{"formula": "16-formula-unit anatase TiO2 cell containing 1 substitutional N_O and 1 interstitial H_i", "case": "lowest arrangement found, stress-free, space group Pm, the ideal anatase cell's axes a ≤ b", "xc": "DFT (LDA)", "remark": "not checked against measurements", "cell parameter a [angstrom]": 3.739, "lattice constant b [angstrom]": 3.748, "c [angstrom]": 9.477, "volume per f.u. [Å^3]": 33.21, "largest deviation of α, β or γ from 90° [°]": 0.3}
{"formula": "zinc blende GaN doped with 20.8% B on the cation sites", "case": "stress-free, one quasi-random Ga38B10N48 cell", "xc": "r2SCAN+rVV10", "remark": "not checked against measurements", "unit-cell parameter a [angstrom]": 4.314}
{"formula": "polar orthorhombic (Pca21) HfO2 with Ce on 6.25% of the cation sites", "case": "(111) film at -2% biaxial strain, one quasi-random Hf30Ce2O64 cell", "xc": "DFT (r2SCAN)", "remark": "not checked against measurements", "unit-cell parameter a [angstrom]": 5.216, "b [angstrom]": 5.027, "lattice parameter c [angstrom]": 5.064}
{"formula": "rock salt Al0.67Sc0.33N with Hf on 12.5% of the cation sites and compensating vacancies on 4.17% of the cation sites", "case": "stress-free, one quasi-random Al24Sc16Hf6N48 cell", "xc": "r2SCAN+rVV10", "remark": "not checked against measurements", "unit-cell parameter a [angstrom]": 4.295}
{"formula": "ScNi2Si2", "sg": "I4/mmm", "xc": "DFT (PBEsol)", "a-axis lattice constant [angstrom]": 3.7685, "c [angstrom]": 9.5346, "lab value": "a = 3.806, c = 9.579 Å (tetragonal)"}
{"formula": "NaTaO3 perovskite", "case": "stress-free, space group Pnma, pseudocubic axes a ≤ b ≤ c", "xc": "DFT (LDA)", "remark": "this method missed its lab check", "cell parameter a [angstrom]": 3.845, "lattice constant b [angstrom]": 3.845, "c [angstrom]": 3.849, "volume per f.u. [Å^3]": 56.91}
{"formula": "MgAgAs-type YAuPb", "xc": "DFT (r2SCAN)", "a-axis lattice constant [angstrom]": 6.796, "lab value": "a = 6.729 Å (MgAgAs type, X-ray powder diffraction)"}
{"formula": "wurtzite AlN with Si on 6.25% of the cation sites and compensating vacancies on 2.08% of the cation sites", "case": "(0001) film at -1% biaxial strain, one quasi-random Al44Si3N48 cell", "xc": "DFT (r2SCAN)", "remark": "not checked against measurements", "unit-cell parameter a [angstrom]": 3.067, "lattice parameter c [angstrom]": 4.999}
{"formula": "polar orthorhombic (Pca21) Hf0.5Zr0.5O2 with Ti on 12.5% of the cation sites", "case": "(001) film at +2% biaxial strain, one quasi-random Hf14Zr14Ti4O64 cell", "xc": "DFT (LDA)", "remark": "not checked against measurements", "unit-cell parameter a [angstrom]": 5.275, "b [angstrom]": 5.052, "lattice parameter c [angstrom]": 4.934}
{"formula": "rock salt Zn0.67Mg0.33O with uncompensated vacancies on 6.25% of the O sites", "case": "stress-free, one quasi-random Zn32Mg16O45 cell", "xc": "r2SCAN+rVV10", "remark": "not checked against measurements", "unit-cell parameter a [angstrom]": 4.224}
{"formula": "wurtzite GaN containing 4.17 at.% gadolinium relative to total cations", "case": "stress-free, one quasi-random Ga46Gd2N48 cell", "xc": "hybrid DFT (HSE06)", "remark": "not checked against measurements", "unit-cell parameter a [angstrom]": 3.212, "lattice parameter c [angstrom]": 5.207}
{"formula": "calcium- and zirconium-codoped wurtzite GaN, with 16.7% and 16.7% of cation sites occupied, respectively", "case": "stress-free, one quasi-random Ga32Ca8Zr8N48 cell", "xc": "DFT (r2SCAN)", "remark": "not checked against measurements", "unit-cell parameter a [angstrom]": 3.363, "lattice parameter c [angstrom]": 5.307}
{"formula": "rutile modification of TiO2", "case": "(001) film at +1% biaxial strain, space group P42/mnm, the ideal rutile cell's axes a ≤ b", "xc": "DFT (LDA)", "remark": "not checked against measurements", "cell parameter a [angstrom]": 4.597, "lattice constant b [angstrom]": 4.597, "c [angstrom]": 2.901, "volume per f.u. [Å^3]": 30.65}
{"formula": "zinc- and vanadium-codoped wurtzite AlN, with 16.7% and 8.33% of cation sites occupied, respectively", "case": "stress-free, one quasi-random Al36Zn8V4N48 cell", "xc": "DFT (PBEsol)", "remark": "not checked against measurements", "unit-cell parameter a [angstrom]": 3.139, "lattice parameter c [angstrom]": 5.030}
{"formula": "Li5Ni3N3", "sg": "P-62m", "xc": "DFT (PBEsol)", "a-axis lattice constant [angstrom]": 6.4488, "c [angstrom]": 3.4331}
{"formula": "rutile-structured TiO2 with 2 gallium substituted for titanium and 2 interstitially incorporated hydrogen per 8 formula units", "case": "lowest arrangement found, stress-free, space group P1, the ideal rutile cell's axes a ≤ b", "xc": "DFT (LDA)", "remark": "not checked against measurements", "cell parameter a [angstrom]": 4.447, "lattice constant b [angstrom]": 4.688, "c [angstrom]": 2.922, "volume per f.u. [Å^3]": 30.45, "largest deviation of α, β or γ from 90° [°]": 1.5}